{"compound": "rhombohedral calcium iridate (CaIrO3)", "space_group": "R-3, No. 148", "method": "r2SCAN", "density of states within about 0.2 eV of the Fermi level [states/eV per atom]": 0.235, "spin polarisation near the Fermi level [%]": -68.10, "largest spin moment on one atom [μB]": 0.519}
{"compound": "Nb2W2MoC5", "space_group": "P3m1", "system": "neutral Mo vacancy, 40-atom cell", "method": "r2SCAN", "density of states within about 0.4 eV of the Fermi level [states/eV per atom]": 0.377}
{"compound": "monoclinic Sc3PTe(010)", "space_group": "P21/m, No. 11", "system": "5.8 Å film", "method": "r2SCAN", "density of states within about 0.2 eV of the Fermi level [states/eV per atom]": 0.994}
{"compound": "orthorhombic Co2Pd6Ni(100)", "space_group": "Fmmm, No. 69", "system": "5.7 Å film", "method": "PBEsol", "surface energy [J/m²]": 2.08}
{"compound": "tetragonal Pd7In(100)", "space_group": "I4/mmm, No. 139", "system": "9.8 Å film", "method": "SG4", "remark": "doubtful: it includes the strain energy of another functional's geometry", "surface energy [J/m²]": 1.81}
{"compound": "corundum-type gallium oxide", "system": "vanadium atom occupying a gallium lattice site, 1 in 16", "method": "r2SCAN", "lattice constant a [Å]": 4.991, "lattice constant c [Å]": 13.46, "mean distance from the doped site to its 6 nearest neighbours [Å]": 2.018, "change in volume per atom [%]": 0.406}
{"compound": "Mn2Co5Ni", "space_group": "I4/mmm", "system": "Li substituting for Mn, 1 in 8", "method": "MACE-MPA-0 (machine-learned potential)", "substitution energy [eV]": 0.72}
{"compound": "Si5GeSn4", "space_group": "I-4m2", "method": "r2SCAN+rVV10", "calculated widest gap near the Fermi level [eV]": 0.434, "calculated gap between filled and empty levels [eV]": 0.434}
{"compound": "monoclinic Ta2WGe3Si3", "space_group": "C2, No. 5", "method": "LDA", "remark": "doubtful: it includes the strain energy of another functional's geometry", "formation energy [eV per atom]": -0.31}
{"compound": "trigonal ordered Cd0.75Hg0.25S0.5Te0.5(11-20)", "space_group": "P3m1, No. 156", "system": "4.4 Å film", "method": "AM05", "ionization potential [eV]": 5.65}
{"compound": "LaNiRuGe2", "space_group": "I-4m2", "system": "(100) surface, 12.2 Å film", "method": "optB88-vdW", "remark": "doubtful: it includes the strain energy of another functional's geometry", "surface energy [J/m²]": 1.53}
{"compound": "La3Y2", "system": "(10-11) film, about 9 Å thick ({733} on the underlying cubic axes)", "method": "PBEsol", "lattice constant a [Å]": 3.602, "lattice constant b [Å]": 29.31, "mean distance to the nearest neighbour [Å]": 3.442, "height between the outermost atoms [Å]": 8.261}
{"compound": "Ni2In3", "space_group": "P-3m1", "system": "Ir substituting for In (6-fold site), 1 in 18", "method": "PBEsol", "remark": "doubtful", "substitution energy [eV]": 1.54}
{"compound": "monoclinic beryllium diphosphide (BeP2)", "space_group": "P21/c, No. 14", "system": "(001) facet, 3.4 Å film", "method": "HSE06", "calculated band gap [eV]": 1.44}
{"compound": "CsVMo2O8", "space_group": "P-3m1", "system": "(10-10) surface, 4.9 Å film", "method": "r2SCAN", "surface energy [J/m²]": 1.42}
{"compound": "tetragonal Y3Zn", "space_group": "P4/mmm, No. 123", "method": "r2SCAN", "lattice constant a [Å]": 3.578, "lattice constant c [Å]": 8.829}